{"compound": "monoclinic HfO2", "space_group": "P2_1/c", "system": "Fe_i defect, charge +3, spin 3/2, about Ci symmetry, nucleus: O with 3 Hf at 2.07 to 2.08 Å, 3.63 Å from the atom with the most spin, mean of 2 alike", "method": "HSE06", "principal component of A(¹⁷O) with the smallest absolute value [MHz]": 0.01, "intermediate-magnitude principal value of the ¹⁷O hyperfine tensor [MHz]": -0.16, "¹⁷O A-tensor eigenvalue of largest magnitude [MHz]": -1.37, "core correction A_1c to the ¹⁷O Fermi-contact hyperfine coupling [MHz]": 0.13}